DFT results

We ran r2SCAN on HSE06 geometries on Cd_Sn in rutile O2Sn (P42/mnm, no. 136) (q = -1, S = 1/2, ~C_2h) and found that its net spin on all the Cd atoms is 0.14 electrons, its net spin on all the O atoms is 0.87 electrons and its net spin on all the Sn atoms is -0.01 electrons.

When Cd_Ge in Ge (q = 0, S = 1, approximately C3v symmetry, experimental lattice) is calculated with r2SCAN on HSE06 geometries (remark: probably depends on the cell's size; sensitive to the k-mesh), the net spin on all the Cd atoms is 0.14 electrons and the net spin on all the Ge atoms is 1.86 electrons.